crystal & symmetry & theory & D_calc [g/cm3] & average distance from each atom to its closest neighbor [angstrom] & a [angstrom] & ⟨d⟩ from the Al site to its 6 NNs [angstrom] & lab value \\
\hline
cubic Laves phase Al2La & Fd-3m, cubic & r²SCAN & 4.777 & 3.038 & 8.125 & 2.873 & density = 4.74 g/cm³ (X-ray density), a = 8.18 Å (C15 (Cu2Mg type), diffraction) \\